First-principles data

Crystal	Symmetry	Case	Theory	Remark	Result
Sr3GeO5	P4/ncc	Ge vacancy	r2SCAN with HSE06 band edges	-	unpaired-spin count for q = +2 2; unpaired-spin count for q = +1 1; unpaired-spin count for q = 0 0.00; unpaired-spin count for q = -1 1; unpaired-spin count for q = -2 0.00; unpaired-spin count for q = -3 1
Hf2YN3(10-11)	P-3m1	terminated by a half layer of Y over N	r2SCAN	-	shift of the outer Y atoms toward the vacuum, relative to the slab midplane 0.16 angstrom
Sc8C4N	R-3m	(0001) surface, ending in 3 Sc over Sc	r2SCAN	-	E_vac − E_F 4.20 eV
Cr2BiAgO8	I-4	N substituting for O (N_O), at (x, y, z) = (0.13, 0.74, 0.83), Wyckoff 8g	r2SCAN with HSE06 band edges	By its imaginary polar vibration the perfect crystal would distort at 0 K, and these numbers are for the undistorted form	unpaired-spin count for q = +3 0.00; unpaired-spin count for q = +2 1; unpaired-spin count for q = +1 0.00; unpaired-spin count for q = -1 0.00
ordered AgTe0.5Se1.5(100)	Cc	terminated by Ag2Te0.5Se2.5 (out of Ag2TeSe3) over Ag2TeSe3 and, on the other side, terminated by Te0.5Se0.5 (out of Ag2TeSe3) over Ag2TeSe3	r2SCAN+rVV10	-	averaged surface energy E_surf 0.50 J/m^2; half the trace of the mean surface stress tensor (tensile positive) 0.6 N/m
monoclinic HfO2	-	Si substituting for Hf (Si_Hf)	HSE06	-	trap level E_t − E_v (2-/-) 4.93 eV; trap depth E_c − E_t (2-/-) 0.78 eV
K3Al2As3	P21/m	interstitial Al, in the growth that favours it most	r2SCAN+rVV10 with HSE06 band edges	-	ΔH_f (E_F = E_VBM + E_g/2) 2.70 eV
CrMgCa2N4(110)	Pmn21	terminated by Mg over CaN, from the bulk band edges	r2SCAN	-	ionization energy 2.67 eV
L12 Pt3Ag	Pm-3m	(111) surface, ending in Pt3Ag over Pt3Ag	r2SCAN	-	E_vac − E_F 5.33 eV
AlYBa2Se5	P-1	Al monovacancy (V_Al)	HSE06	-	trap level E_t − E_v (-/+) 1.01 eV; trap depth E_c − E_t (-/+) 1.52 eV; trap level E_t − E_v (2-/-) 1.75 eV; trap depth E_c − E_t (2-/-) 0.79 eV; trap level E_t − E_v (3-/2-) 1.87 eV; trap depth E_c − E_t (3-/2-) 0.66 eV
MnCs3F7(110)	P4/mbm	terminated by a half layer of Cs2F2 over Cs, from the bulk band edges	r2SCAN+U	-	ionization energy 5.93 eV
Ba2Cu2P2Te2O13	C2/c	neutral Te vacancy, Te-rich	r2SCAN	-	ΔE_f without atomic relaxation 8.72 eV; change in total magnetization 2 μ_B
CdPb2O2I2	C2/m	-	r2SCAN+rVV10	-	ΔE_f -1.10 eV per atom
UBaO4(010)	Pbcm	terminated by Ba over 2 O, from the bulk band edges	r2SCAN	-	E_vac − E_CBM 1.73 eV
kappa-Al2O3(010)	-	terminated by O over a half layer of O and Al, from the bulk band edges	r2SCAN	-	ionization energy 8.32 eV
CdCl2-type NiI2(10-11)	-	terminated by I over Ni, from the bulk band edges	r2SCAN+U+rVV10	-	E_vac − E_CBM 4.84 eV
monazite LaPO4(001)	-	terminated by O over 2 O, from the bulk band edges	r2SCAN	-	ionization energy 7.69 eV
Al2NiTi3O(110)	Fd-3m	terminated by a half layer of Al over 2 Ti	r2SCAN	-	E_vac − E_F 3.65 eV
Li4Ce3Ge4	Immm	(100) surface, ending in Li4Ce3Ge4 over Li4Ce3Ge4	r2SCAN	-	local moment on the cerium atoms nearest the surface 1.01 μ_B
SrGeO3(100)	Pm-3m	terminated by a half layer of SrO over GeO2	r2SCAN	-	surface energy 1.44 J/m^2
BaGeSiS4	P21/m	P substituting for Si (P_Si)	r2SCAN+rVV10 with HSE06 band edges	-	zero-phonon energy for electron capture at a centre of charge 0 2.00 eV; relaxation energy for electron capture in charge state 0 0.94 eV; avg. phonon energy (e⁻ capture at q = 0) 25 meV; lower limit on the Huang–Rhys factor for electron capture by a center of charge 0 37.5; classical electron capture barrier for charge state 0 0.30 eV; emission peak energy for radiative electron capture in charge state 0 1.07 eV
Tl5Th3(110)	Cmcm	terminated by Tl over 2 Th	r2SCAN	-	E_vac − E_F 3.51 eV
CoSrKH6	F-43m	Ca substituting for K (Ca_K)	r2SCAN with HSE06 band edges	further charges may be stable	unpaired-spin count for q = +1 0.00; unpaired-spin count for q = 0 1
ordered Mg0.75Zn0.25O	P-43m	O monovacancy (V_O)	r2SCAN with HSE06 band edges	further charges may be stable	unpaired-spin count for q = +2 0.00; unpaired-spin count for q = +1 1; unpaired-spin count for q = 0 0.00